Calculated properties

- rock-salt SnSe [Fm-3m], Li substituting for Sn, 1 in 16: SevenNet-l3i5 (machine-learned potential) ΔE_sub -1.34 eV
- Ge₂Pt₄Sr₃ [C2/m, No. 12], K_Sr (12-fold site), 1 out of 9: PET-OMat-S (machine-learned potential) ΔE_sub 1.67 eV